First-principles data

* Cu8Ge (space group I4/mmm), Pd substituting for Cu (next to 10 Cu and 2 Ge), 1 in 24: hybrid DFT (HSE06) N(E) within ~0.4 eV of E_F 0.244 states/eV per atom